clean Mo(110), surface Mo atom (bonded to 10 Mo, and to N of the adsorbate; 0.1 Å above the adsorbate-free surface's top heavy atom; one of 2 alike) beside the adsorbed product of the step SiH3(NiPr2) → SiH3* + NiPr2*, adsorbate coverage of 0.89 per nm² | r2SCAN on r2SCAN+rVV10 geometries (remark: the product may have lower forms) | Mo Bader charge (ground state): 0.26 e | final-state partial charge on Mo from Bader analysis, including the charge of the core hole: -0.18 e